Calculated properties

r2SCAN+rVV10 gives TcRb2I4Br2 (space group C2/m, no. 12) an electron m* at 5° relative to the a–b plane normal of 1.9 m₀, an electron effective mass in a direction tilted 5 degrees from the a axis of 3.1 m₀ and a b-axis electron effective mass of 8.1 m₀.
r2SCAN gives Tl2MgNp3O12 (space group C2/m) a b-axis electron effective mass of 23 m₀.
r2SCAN+rVV10 gives RaBrCl (space group Pnma, no. 62) a b-axis electron effective mass of 0.55 m₀, an electron mass parallel to the a-axis of 0.60 m₀ and an electron mass parallel to the c-axis of 0.61 m₀.
r2SCAN+U predicts that piemontite (Ca2MnAl2Si3O13H) has an electron mass 3° off the [101] direction of 6.9 m₀ and a b-axis electron effective mass of 19 m₀.
r2SCAN+rVV10 gives C3H8N10O (space group P-1, no. 2) an electron effective mass m* along a direction tilted 13° from the reciprocal axis a* of 8.4 m₀, a conduction-band effective mass at 16° to the b direction of 11 m₀ and an electron m* at 11° relative to the a–b plane normal of 17 m₀.
r2SCAN+U+rVV10 gives HgNi2Br6 (space group P-31m) an ab-plane effective electron mass of 15 m₀ and an electron mass parallel to the c-axis of 50 m₀.
r2SCAN+rVV10 predicts that RbMgInAs2 (space group C2/m) has a b-axis electron effective mass of 0.10 m₀, an electron mass 5° off the [101] direction of 0.22 m₀ and an electron mass 14° off the [10−1] direction of 0.27 m₀.
r2SCAN+rVV10 gives ZnSr2As2 (space group Cmc21, no. 36) an electron mass parallel to the c-axis of 0.15 m₀, a b-axis electron effective mass of 0.17 m₀ and an electron mass parallel to the a-axis of 0.19 m₀.
r2SCAN+U predicts that Y2MnHfO6 (space group P21/c) has an electron effective mass in a direction tilted 15 degrees from the a axis of 1.6 m₀, an electron m* at 15° relative to the a–b plane normal of 8.3 m₀ and a b-axis electron effective mass of 33 m₀.
r2SCAN+U gives Ni2PbGeO6 (space group R3, no. 146) an ab-plane effective electron mass of 0.30 m₀ and an electron mass parallel to the c-axis of 0.28 m₀.
r2SCAN gives TiZnSiO5 (space group Cc, no. 9) an electron effective mass in a direction tilted 6 degrees from the a axis of 2.2 m₀, a b-axis electron effective mass of 2.8 m₀ and an electron m* at 6° relative to the a–b plane normal of 3.2 m₀.
r2SCAN+rVV10 predicts that GaSCl (space group Pmn21, no. 31) has an electron mass parallel to the a-axis of 0.26 m₀, an electron mass parallel to the c-axis of 0.58 m₀ and a b-axis electron effective mass of 0.67 m₀.
r2SCAN gives LiBaGaO3 (space group Cmcm) an electron mass parallel to the c-axis of 0.48 m₀, an electron mass parallel to the a-axis of 0.52 m₀ and a b-axis electron effective mass of 0.76 m₀.
r2SCAN+U+rVV10 gives Mn2PbRb3Br9 (space group P-3m1, no. 164) an ab-plane effective electron mass of 0.35 m₀ and an electron mass parallel to the c-axis of 0.50 m₀.
r2SCAN gives HfMgLi2Se4 (space group P2/m, no. 10) a b-axis electron effective mass of 0.21 m₀, a conduction-band effective mass along the [101] axis of 0.71 m₀ and a conduction-band effective mass along the [10−1] axis of 17 m₀.
r2SCAN+rVV10 predicts that C18H28N2Si2 (space group P-1, no. 2) has an electron effective mass at 11° from the normal to the ac plane of 3.8 m₀ and an electron effective mass in a direction tilted 4 degrees from the a axis of 7.1 m₀.
r2SCAN+U gives Mo3Fe2AgO12 (space group P-1, no. 2) a b-axis electron effective mass of 6.5 m₀.
r2SCAN gives Y3Si3O10F (space group P21/c) a b-axis electron effective mass of 0.65 m₀, an electron m* at 18° relative to the a–b plane normal of 0.68 m₀ and an electron effective mass in a direction tilted 18 degrees from the a axis of 0.75 m₀.
r2SCAN+rVV10 predicts that MgZn4Te5 (space group P3m1) has an ab-plane effective electron mass of 0.14 m₀ and an electron mass parallel to the c-axis of 0.18 m₀.
r2SCAN+U predicts that FeCoBi2O6 (space group P4mm, no. 99) has an ab-plane effective electron mass of 2.4 m₀ and an electron mass parallel to the c-axis of 3.2 m₀.
r2SCAN predicts that GaZnAgS3 (space group Cm, no. 8) has a b-axis electron effective mass of 0.18 m₀, an electron effective mass in a direction tilted 18 degrees from the a axis of 0.21 m₀ and an electron m* at 18° relative to the a–b plane normal of 0.23 m₀.
r2SCAN predicts that RbAsP2O8 (space group P-3, no. 147) has an ab-plane effective electron mass of 1.3 m₀ and an electron mass parallel to the c-axis of 1.9 m₀.
r2SCAN+rVV10 predicts that RuY6Br10 (space group P-1, no. 2) has an electron mass 14° off the [11−1] direction of 5.3 m₀, an electron mass 13° off the [111] direction of 12 m₀ and an electron effective mass in a direction tilted 17 degrees from the a axis of 19 m₀.
r2SCAN gives Ag6Si2O7 (space group C2/m, no. 12) an electron effective mass in a direction tilted 3 degrees from the a axis of 0.43 m₀, a b-axis electron effective mass of 0.56 m₀ and an electron m* at 3° relative to the a–b plane normal of 0.70 m₀.